First-principles data

HfPdSn (100) (F-43m)/PbClF (001) (P4/nmm) interface | r2SCAN+rVV10 with HSE06 band edges (remark: this method missed its lab check) | conduction offset (film less substrate) -0.57 eV